NiPtCoFe in Pmmm, No. 47 ((001) in-plane biaxial strain of +2%) was studied in PET-OMat-S (machine-learned potential), where its ΔE vs. the undeformed cell equals 7.858 meV/atom and its mean in-plane normal stress in the tension-positive convention equals 4.842 GPa.